Simulation summary

- Cu (111), bare, reaction [C4H7O2]* + HfCl4 → Cl* + [C4H7O2]HfCl3* at a full inhibitor layer of butanoic acid (bound by nPrCOOH → C4H7O2* + ½ H2; 6.1 per nm²), 1.48 nm² periodic slab model: optB88-vdW//r2SCAN+rVV10 (remark: not checked against measurements; the top may be a constrained point on the way into the layer) transition-state energy (relative to the separated reactants) 1.30 eV
- a-SiO2 with a surface OH coverage of 4.1 per nm², reaction Mo(CO)6 → Mo(CO)5* + CO at a full inhibitor layer of (dimethylamino)dimethyl(octyl)silane (bound by SiMe2(nOct)(NMe2) + H* → SiC10H23* + C2H7N; 2.8 per nm²), 1.45 nm² periodic slab model: optB88-vdW//r2SCAN+rVV10 (remark: not checked against measurements; a higher saddle may lie on the way; an unconfirmed saddle; one patch of a glass that a learned potential made; the slab has a lower form) transition-state energy (relative to the separated reactants) 1.95 eV, activation barrier (from the adsorbed state) 2.93 eV, shift of the transition-state energy by the inhibitor (inhibited less uninhibited surface, each at its best site) 1.81 eV